{"formula": "HfZrTiS6", "sg": "P312", "xc": "r2SCAN+D3(BJ)", "calculated energy gap [eV]": 0.80}
{"formula": "TaIrSi", "sg": "F4̄3m, No. 216", "case": "uniaxial strain ε = -1.5% along [111]", "xc": "BEEF-vdW", "strain energy [meV per atom]": 3.398, "σ (uniaxial, tension positive) [GPa]": -4.116}
{"formula": "AlBN2", "sg": "Pmn21", "case": "-1% biaxial strain in the (001) plane", "xc": "PBEsol", "calculated energy gap [eV]": 4.02}
{"formula": "Ca2Ti3O8", "sg": "C2/m", "case": "at 15 GPa", "xc": "r2SCAN", "lattice constant a [Å]": 10.68, "b-axis lattice constant [Å]": 5.910, "lattice parameter c [Å]": 4.944, "theoretical density [g cm⁻³]": 3.996, "mean distance to the closest neighbouring atom [Å]": 1.946, "average Ti-site bond length (6 nearest neighbors) [Å]": 1.938}
{"formula": "SiGe7", "sg": "P-4m2", "case": "at 2 GPa", "xc": "HSE06", "calculated energy gap [eV]": 0.91}
{"formula": "2H delafossite YCuO₂", "xc": "r2SCAN", "remark": "without LO-TO splitting", "maximum zone-center phonon frequency (no LO-TO splitting) [cm^-1]": 733}
{"formula": "ScCo3B2", "sg": "P6/mmm", "xc": "r2SCAN", "near-Fermi-level density of states (DOS, window half-width ≈ 0.2 eV) [states/eV per atom]": 0.502}
{"formula": "Li2AcBSeS3", "sg": "Cm", "xc": "PBEsol", "ε_s": 11.7}